DFT results

With HSE06 hybrid DFT, we obtain for Ag2CuPS4 in Aem2 a formation energy of -0.31 eV/atom.

As measured, BaO2 (I4/mmm) has a formation enthalpy of -634.3 kJ/mol (single crystal, 298 K). With r2SCAN meta-GGA, we obtain for BaO2 (barium dioxide) in Cmce a formation energy of -2.01 eV/atom.